First-principles data

[r2SCAN ΔSCF on r2SCAN+rVV10 geometries] (101) face of alpha-cristobalite SiO2 carrying 4.9 hydroxyls per square nanometre as single silanols, Hf atom (in C6H20HfN3O3Sn; bonded to 3 O and N, and to 2 O of the surface) of the adsorbed product of the step Hf-O-H* + Sn(NMe2)4 → Hf-O-Sn(NMe2)3* + HNMe2 (earlier: HfCl4 binds at O-H and loses Cl as HCl, then H2O replaces the grafted group's Cl with OH, releasing HCl (three times)), adsorbed at an areal density of 0.61/nm² (remark: not checked against measurements; the product may have lower forms; less sure for a transition metal in a compound): core-level Hf 4f7/2 binding-energy shift (relative to Hf bonded to 4 Cl in gaseous HfCl4) = -1.99 eV, initial-state part of the Hf 4f7/2 shift (relative to Hf bonded to 4 Cl in gaseous HfCl4) = -1.52 eV, final-state (screening) part of the Hf 4f7/2 shift (relative to Hf bonded to 4 Cl in gaseous HfCl4) = -0.47 eV
[PBEsol ΔSCF on r2SCAN+rVV10 geometries] bare amorphous Al2O3, Hf atom (bonded to 4 Cl, and to 2 O of the surface) of intact adsorbed HfCl4, coverage 0.90 per nm² (remark: not checked against measurements; one small patch, and a learned potential made the glass; at best metastable, as a reacted form is lower; less sure for a transition metal in a compound): core-level Hf 4f7/2 binding-energy shift (relative to Hf bonded to 4 Cl in gaseous HfCl4) = -1.09 eV
[PBEsol ΔSCF on r2SCAN+rVV10 geometries] bare monoclinic HfO2(001), surface Hf atom (bonded to 6 O, and to C of the adsorbate; 0.8 Å below the adsorbate-free surface's top heavy atom) beside reacted AlMe3 (split into C2H6Al (on Hf and O) and CH3 (on Hf)), coverage 0.95 per nm² (remark: its lab check passed, but had no case like this; the surface is metastable, as it has a lower form; other products may be lower; less sure for a transition metal in a compound): core-level Hf 4f7/2 binding-energy shift (relative to the substrate's own line) = 0.06 eV
[r2SCAN ΔSCF on r2SCAN+rVV10 geometries] β-Si3N4(0001) with 6.0 NH2 and 6.0 NH per nm², Hf atom (bonded to 4 F, and to N of the surface) of intact adsorbed HfF4, coverage 0.67 per nm² (remark: not checked against measurements; less sure, as electrons probably drifted into a level that the hole pulls down; less sure for a transition metal in a compound): core-level Hf 4f7/2 binding-energy shift (relative to Hf bonded to 4 F in gaseous HfF4) = -3.59 eV, final-state (screening) part of the Hf 4f7/2 shift (relative to Hf bonded to 4 F in gaseous HfF4) = -1.61 eV